Simulation summary

We ran PBEsol on Al2LaLuO6 (R32) (+2.4% biaxial strain in (0001), no Poisson relaxation) and found that its mean in-plane normal stress in the tension-positive convention is 11.46 GPa.
We ran rVV10 on Bi2GeTe4 (R3m) (+3% biaxial strain in (0001), no Poisson relaxation) and found that its mean in-plane normal stress in the tension-positive convention is 2.282 GPa.